| Compound | Symmetry | Case | Method | Remark | Result |
|---|---|---|---|---|---|
| ordered Mg$_{0.5}$Zn$_{0.5}$Se | P$\bar{4}$m2, #115 | - | WC | - | atomic volume 24 Å^3/atom |
| cadmium copper indium sulfide Cd$_2$CuInS$_4$ | I$\bar{4}$2m, #121 | - | PBEsol | - | min. optical phonon freq. at Γ (imag. as negative) 61.22 cm⁻¹; Tr(κ$_L$)/3 at 300 K 9.829 W/mK; basal-plane (⊥ c) lattice thermal conductivity at T = 300 K 9.870 W/mK; phonon thermal conductivity along the c-axis at 300 K 9.749 W/mK; isotopically pure lattice thermal conductivity κ$_{pure}$ at 300 K, averaged over x, y and z 10.06 W/mK |
| iron boride Fe$_2$B | C2/m, #12 | - | SevenNet-0 (machine-learned potential) | without LO-TO splitting | highest-frequency Γ mode without LO–TO splitting 615 cm⁻¹ |
| ordered Si$_{0.5}$Ge$_{0.5}$ | Iba2, #45 | - | TPSS | doubtful: it includes the strain energy of another functional's geometry | mixing enthalpy (reference states: Si and Ge, both in space group Ia$\bar{3}$) 34.67 meV per atom |
| Ca3SeTe2 | Immm | - | vdW-DF3-opt2 | - | formation energy -1.8 eV atom⁻¹ |
| Ga$_3$BN$_2$P$_2$ | P$\bar{4}$m2, #115 | in the unit cell of Al$_3$BN$_2$P$_2$ | HSE06 | - | theoretical electronic band gap 1.3 eV |
| ordered Pb$_2$CdSe$_{1.5}$S$_{1.5}$ | C2, #5 | - | r2SCAN | doubtful: the cell and its end members may not have kept one structure | mixing energy relative to Pb$_2$CdS$_3$ and Pb$_2$CdSe$_3$ in the Immm structure 6.255 meV per atom |
| RuPtCuAl3 | Amm2 | - | r2SCAN+SOC | - | DOS within ~0.2 eV of E$_F$ 0.474 states/eV per atom |